DFT results

AlIn2AgLi2Te6 [I-42d] by r2SCAN → elastic shear modulus 13 GPa, modulus of elasticity 35 GPa
PbCu2WO6 [Pbca] by r2SCAN+U → elastic shear modulus 30 GPa, modulus of elasticity 77 GPa